Mg2CdZnO4 in P3m1, (11-20) surface, 6.7 Å film | GGA-PBE | valence band maximum below the vacuum level: 5.70 eV
monoclinic Ga2BaAs2(010) surface in P21/c, 4.9 Å film | GGA-PBEsol | surface energy per unit area: 0.75 J/m^2
cubic SnTiBa2O6 in Fm-3m | r2SCAN meta-GGA | Debye temperature from elastic constants: 563.1 K
monoclinic yttria in P21/m | r2SCAN meta-GGA | avg. distance from Y to its 6 NNs: 2.324 angstrom
Y2GaN3 in R3 | PET-OMat-S+D3(BJ) (machine-learned potential) | single-crystal elastic constant C44: 62.96 GPa | frequency of the highest optical mode at Γ in the computed cell: 638.2 1/cm | polycrystalline Poisson's ratio ν (Hill average): 0.359 | longitudinal sound speed in the polycrystalline material: 5.824 km s⁻¹ | shear sound speed (polycrystalline): 2.730 km s⁻¹ | Debye temperature from elastic constants: 367.9 K
GaAl2BAs4 in Pm, neutral As vacancy (site 4 of 4), 32-atom cell | GGA-PBEsol (remark: doubtful: the moment doesn't fit the electron count, so bands are partly filled on this k-mesh) | total spin magnetic moment of the cell: 0.613 μB | maximum spin magnetic moment on a single atom: 0.034 μB
monoclinic Al2GaIn2P5 in Cm, neutral phosphorus-site vacancy (next to 2 Al and 2 Ga), 30-atom cell | vdW-DF-cx (remark: doubtful) | total spin magnetic moment of the cell: 0.279 μB | maximum spin magnetic moment on a single atom: 0.055 μB
hexagonal tantalum diselenide in P63/mmc, tellurium-on-selenium substitution, 1 in 16 | PBE+D3(BJ) | a-axis length: 3.438 angstrom | c-axis lattice parameter: 12.76 angstrom | mean dopant-site bond length (CN = 3): 2.791 angstrom | lattice volume change on a per-atom basis: 1.454 %